Calculated properties

At the HSE06 on r2SCAN geometries level, a Ga atom (bonded to 5 O; 3.10 Å from the defect) at interstitial H (charge -1; as a hydroxyl; nearest metals Ga at 2.4 Å, In at 2.8 Å, Ga at 2.9 Å, Ga at 3.1 Å and Ga at 3.4 Å) in amorphous oxide of In and Ga in the atomic ratio 1:2 (remark: such values missed their lab check; a learned potential made the glass; metals trap two of the electrons, and in HSE06 such forms are almost never as stable as charge +1) shows a ⁷¹Ga QCC (C_Q) of 16.2 MHz.